Simulation summary

ωB97M-V/SMD//B3LYP-D4 run on transition state in the aqueous cleavage of the Ge-Ge bond of Ge(GeH3)2(OH)-GeH3 (a cluster model of germanium) by acid hydrolysis with H3O⁺, 3 further explicit waters, etchant at 1 mol/L, direct path with no adduct; at this point: Ge-O forms, Ge-Ge breaks and H transfer finished: WBI of the Ge–Ge bond to the leaving group = 0.09, net atomic charge of the germanium centre from intrinsic atomic orbitals = 0.82 e, net atomic charge of the leaving Ge from IAO population analysis = -0.33 e, WBI of the forming Ge–O bond = 0.62